Calculated properties

Calculations on Zn$_{2}$Au$_{2}$ZrSc (space group #164) with r²SCAN yield a Curie temperature of 43 K, a mean field temperature of 53 K, a Curie Weiss temperature of 53 K and a magnon bandwidth of 49 meV. With r²SCAN, we obtain for Ir$_{2}$MgBa$_{3}$O$_{9}$ (space group #164) a quadrupole coupling size (Ir) of 46.1 MHz and a highest NQR line (Ir) of 23.1 MHz. With r²SCAN+rVV10, we obtain for GaInZnTe$_{2}$Se$_{2}$ (space group #5) a rms displacement along one axis at 0 K (Zn) of 0.050 Å, a rms displacement along one axis at 0 K (In) of 0.042 Å, a rms displacement along one axis at 0 K (Ga) of 0.046 Å, a rms displacement along one axis at 0 K (Te) of 0.041 Å and a rms displacement along one axis at 0 K (Se) of 0.045 Å. With r²SCAN, we obtain for PtFe$_{2}$ (space group #12) a field gradient Vzz (Pt) of -3.70 ×10²¹ V/m² and a field gradient's asymmetry (Pt) of 0.73. Calculations on Au-197 Moessbauer spectrometry of AuPdHf (space group #12) with r²SCAN yield a quadrupole splitting (Au) of -1.99 mm/s, a field gradient Vzz (Au) of -18.6 ×10²¹ V/m² and a field gradient's asymmetry (Au) of 0.21. Calculations on Ti on Hf's site in CaHfTi2O7 (space group P-1) (site 2i at 0.5 0.76 0.97, in the growth that favours it most) with r²SCAN with HSE06 band edges yield a formation energy with Fermi level at valence band top (charge 0) of 0.26 eV. Calculations on Au$_{2}$RuY$_{5}$ (space group #55) with r²SCAN yield a quadrupole coupling size (Au) of 330 MHz and a highest NQR line (Au) of 170 MHz. Calculations on Pb$_{3}$La$_{5}$P (space group #193) with r²SCAN+SOC (remark: The undoped crystal's own electrons and holes change the coefficient by 10 μV/K or more up to 10²⁰ per cm³ at 300 K, up to 10²¹ at 600 K and up to 10²¹ at 900 K, and the second set's often at heavier doping and lower temperature too. Those values, of which some even have their sign reversed, hang on the gap, and on giving electrons and holes the same relaxation time. r2SCAN can close a real gap) yield a undoped Seebeck coefficient with scattering by density of states (300 K) of -7 μV/K, a undoped Seebeck coefficient with scattering by density of states (600 K) of 3 μV/K and a undoped Seebeck coefficient with scattering by density of states (900 K) of -7 μV/K. With r²SCAN+SOC, we obtain for MgCrPt6 (space group P4/mmm) an orbital moments (spins along c, Cr) of 0.094 μB and an orbital moments (spins along a, Cr) of 0.097 μB. With r²SCAN, we obtain for Ir-193 Moessbauer spectrometry of IrRh$_{5}$V$_{2}$ (space group #38) a quadrupole splitting (Ir) of 1.21 mm/s, a field gradient Vzz (Ir) of 6.93 ×10²¹ V/m² and a field gradient's asymmetry (Ir) of 0.92. With r²SCAN, we obtain for a neutral V$_\text{Ga}$ center in Ga$_{2}$MgSiN$_{4}$ (space group #121) (in the gallium-rich limit) a unrelaxed formation energy of 8.03 eV. Calculations on Ti4TaBi2 (space group I4/mcm) with r²SCAN yield a mean spins with what they induce (Ti) of 0.52 μB.